formula & system & functional & remark & result \\
\hline
germanium and titanium co-doped tetragonal-phase ZrO$_2$ (P42/nmc), at 3.12% and 3.12% of cation sites, respectively & zero stress, one Zr$_{30}$GeTiO$_{64}$ special quasirandom structure (SQS) & r2SCAN+rVV10 & not checked against measurements & calculated bandgap energy (counting any defect levels) 3.77 eV \\
gas-phase reaction TeH(OEt) → Te + EtOH & - & transition-state theory on CCSD(T)//PBE0-D3(BJ) & not checked against measurements; the products need a change of spin & log10(k∞/s⁻¹) at 200 °C -4.2; log10(k∞/s⁻¹) at 300 °C -1.2; log10(k∞/s⁻¹) at 400 °C 0.9 \\